First-principles data

When the aqueous cleavage of the Si-N bond of Si(NH2)3-N(SiH3)2 (a cluster model of silicon nitride) by water (helped by NH4⁺) (3 further explicit waters, etchant at 1 mol/L, associative path) is calculated with r²SCAN-D4/SMD//B3LYP-D4 (remark: this method missed its lab check; probably overstates the barrier, as another protonated group would leave first; another path, with a much lower barrier, may be taken instead; ωB97M-V's Si-N barriers are far below those from measured etch rates), the free energy of activation ΔG_act (25 °C, max. rise from reactants or any prior minimum) is 72.5 kJ/mol and the log10 of the Eyring rate constant per bond (s⁻¹) at 25 °C and 1 M etchant is 0.1.
We ran rev-vdW-DF2 on the reaction MoO2(NH)Cl2* → MoO2(NH)Cl* + Cl* on Mo/N-terminated β-Mo2N(001) (remark: this method puts whole depositions too far uphill; the program warned about an electronic state) and found that its ΔE_rxn (species adsorbed separately) is -1.21 eV.
We ran rev-vdW-DF2 on the reaction Mo((CH3)3CN)2(N(CH3)2)2* → Mo((CH3)3CN)2(CH3NCH2)(N(CH3)2)* + H* on Mo(110) precovered with 9.1 NH per nm² (1.75 nm² cell) (remark: this method missed its lab check on clean surfaces' barriers; the layer rearranges into a higher form than its reference, and a lower one may exist; it binds differently on the clean surface) and found that its difference in gas-referenced transition-state energy between the covered and clean surfaces (covered − clean) is 4.03 eV.
When a single Cu adatom at an Mn-substituted close-packed step of Cu(100), with every second edge atom replaced by Mn is calculated with transition-state theory on PBEsol (remark: the same calculation in r2SCAN+rVV10 missed its lab check on barriers; the added element's arrangement is assumed), the rate constant k(25 °C) per path for descent of the step by hopping is 0.045 s⁻¹, the rate constant k(100 °C) per path for descent of the step by hopping is 29 s⁻¹, the rate constant k(250 °C) per path for descent of the step by hopping is 46000 s⁻¹ and the rate constant k(400 °C) per path for descent of the step by hopping is 2.7e+06 s⁻¹.
We ran r²SCAN+rVV10 on the reaction Ni(HCOO)2* → Ni vacancy + Ni(HCOO)2(g) at a top Ni atom (originally bonded to 5 Cl) on NiCl2 surface with (10-14) orientation (1.44 nm² slab cell) (remark: not checked against measurements; another spin state is close in energy) and found that its energy to desorb the etch product is 3.09 eV.
We ran B2GP-PLYP-D3(BJ)//ωB97X-D3(BJ) on the gas-phase dissociation AsO2Br → AsOBr + O (remark: not checked against measurements) and found that its bond dissociation energy at 0 K is 2.83 eV.
We ran PBEsol on r²SCAN+rVV10 geometries on a shorted metal-ferroelectric-metal structure of Pca2_1 Hf0.5Zr0.5O2(001) with Ti-terminated TiN(111) as top and bottom electrodes (8 cation planes thick, ordered alloy, rock-salt TiN strained to fit the film, abrupt single-domain model, polarization counted from cubic fluorite, polarized from bottom to top, with one O vacancy between cation planes 4 and 5 from the bottom, on a site that is fourfold in the bulk, one per 79 Å², neutral cell) (remark: not checked against measurements; the film became distorted at an interface) and found that its formation energy of a vacancy with respect to O2 at 0 K, without correction is 6.04 eV.
When a Fe interstitial (Fe_i) in beta-Si3N4 (in the lowest-energy configuration along its migration path) is calculated with PBEsol (remark: the supercell may bias an open shell's anisotropy; not checked against measurements), the lowest principal value of the force dipole tensor at defect charge q = +1, Fermi level at the top of the valence band (positive when it dilates the crystal) is 0.7 eV, the P2 (principal elastic dipole components ordered P1 ≤ P2 ≤ P3, positive = expansive), q = +1, EF = E_VBM is 0.7 eV and the P_max(q = +1, EF = E_VBM), largest eigenvalue of the elastic dipole tensor (positive = expansion) is 4.8 eV.
We ran PBEsol on brittle cleavage along a (110) sheet of Sb solutes occupying Fe lattice sites in Fe (space group Im-3m) (antimony sheet concentration 4.55/nm², equivalent to 1 in every 4 primitive planar cells, neutral supercell, split at an interlayer distance of 1.97 Å and then relaxed, Sb on the exposed face) and found that its q_Bader(Sb) is -0.07 e, its shortest Sb-Fe interatomic distance is 2.544 Å, its height of antimony relative to the outermost substrate atom is 0.72 Å and its magnetic moment on the Sb atom is 0.05 μ_B.
When O adsorbed on the Ru(10-15) surface with 1.8 preadsorbed EtCp ligands per nm² (slab cell with a surface area of 1.69 nm²) is calculated with optB88-vdW//rev-vdW-DF2 (remark: the same calculation in rev-vdW-DF2 missed its lab check on clean surfaces; the clean surface's cell may differ in width), the ΔΔE_ads vs. clean surface (positive = weaker binding) is -0.18 eV.
When Ir(Me-amd)(CO) adsorbed on Si-terminated IrSi(011) (axes b < a < c) (Me-amd: N,N'-dimethylacetamidinate) is calculated with rev-vdW-DF2, the q_Bader(ads) is -0.80 e, the adsorption-induced work function change at a coverage of one adsorbate per 1.57 nm² is -0.76 eV and the highest harmonic wavenumber of the adsorbate is 3083 cm^-1.
When the gas-phase dissociative electron attachment e⁻ + AsMe2(NCO) → AsMe(NCO) + CH3⁻ is calculated with ωB97M-V//ωB97X-D3(BJ) (remark: not checked against measurements), the thermochemical reaction threshold ΔE(0 K) is 2.66 eV.